Computed values

| crystal | space group | case | method | result | experimental value |
|---|---|---|---|---|---|
| bcc rubidium | - | - | LDA (VWN) | DOS near E_F (about ±0.2 eV) 0.905 states/eV per atom; Fermi-surface average of v_F 7.213 10⁵ m/s | - |
| tetragonal TaMnPd6 | P4/mmm, #123 | - | DFT (LDA) | DOS near E_F (about ±0.2 eV) 0.320 states/eV per atom; near-E_F spin polarization 39.59 %; maximum spin magnetic moment on a single atom 3.819 Bohr magnetons | - |
| orthorhombic PdCu4 | Immm, #71 | - | HSEsol | DOS near E_F (about ±0.2 eV) 0.226 states/eV per atom | - |
| tetragonal ZrVCu2Ga4 | P4mm, #99 | +1.5% uniaxial strain parallel to [100] | HSE12s | DOS near E_F (about ±0.2 eV) 0.399 states/eV per atom | - |
| Mg2Be2ZnTe5 | R3m | - | DFT-HSE06 | DOS near E_F (about ±0.2 eV) 0.143 states/eV per atom | - |
| cubic TaNi | Pm-3m, #221 | - | MS2 | DOS near E_F (about ±0.2 eV) 1.312 states/eV per atom; Fermi-surface average of v_F 3.417 10⁵ m/s | - |
| rhombohedral In3Al2N4Sb | R3m, #160 | - | mTASK | DOS near E_F (about ±0.2 eV) 0.097 states/eV per atom | - |
| tetragonal HfAg | P4/nmm, #129 | [100], [001] shear strain component = +1.5% | DFT-r2SCAN | DOS near E_F (about ±0.2 eV) 0.522 states/eV per atom; Fermi-surface average of v_F 4.768 10⁵ m/s; E_strained − E_unstrained 1.036 meV atom⁻¹; σ_shear 1.134 GPa | - |
| cubic ErZrCo2 | Fm-3m, #225 | +3% biaxial (110) strain at constant perpendicular cell length | HISS | DOS near E_F (about ±0.2 eV) 0.384 states/eV per atom; near-E_F spin polarization 31.64 %; maximum spin magnetic moment on a single atom 2.729 Bohr magnetons | - |
| B2 CoFe | Pm-3m | - | LDA+SOC | DOS near E_F (about ±0.2 eV) 1.006 states/eV per atom; maximum spin magnetic moment on a single atom 2.590 Bohr magnetons; maximum absolute local orbital moment 0.066 Bohr magnetons | ordered moment = 2.8 μB (for Fe, ordered alloy, approximate, neutron diffraction and magnetization) |
| orthorhombic Mn3P4 | Immm, #71 | - | DFT-r2SCAN | DOS near E_F (about ±0.2 eV) 0.494 states/eV per atom; near-E_F spin polarization -3.32 %; maximum spin magnetic moment on a single atom 3.934 Bohr magnetons | - |
| tetragonal Hf2Cu2GeSiSb2 | P-4m2, #115 | - | DFT (LDA) | DOS near E_F (about ±0.2 eV) 0.211 states/eV per atom | - |